{"formula": "AgAl7", "sg": "C2/m", "xc": "DFT-PBEsol", "electron-phonon coupling constant λ": 0.444, "mean free path le of conduction electrons at 300 K [nm]": 12.78}
{"formula": "MgLaCuZn", "sg": "F-43m", "xc": "DFT-r2SCAN", "electron-phonon coupling constant λ": 0.457, "mean free path le of conduction electrons at 300 K [nm]": 5.178}